Computed values

Compound, Case, Method, Remark, "E_sol (from rock-salt SrO, releasing m-HfO₂) [eV per Sr]", abs. change in face-to-face E_vac offset (doped vs. undoped) [eV]
"substrate-free Hf₀.₅Zr₀.₅O₂ film 6 cation layers thick, cut parallel to the (001) plane of the antipolar Pbca crystal", "indexed on a 10.0 × 5.2 × 5.1 Å cell, Hf and Zr in alternate planes, bare, doped with 1 Sr for Hf and 1 O vacancy per 53 Å² cell, dopants in the middle layers", r2SCAN+rVV10, not checked against measurements; the doped film is only metastable; includes a rearrangement of a face, 1.118, 0.26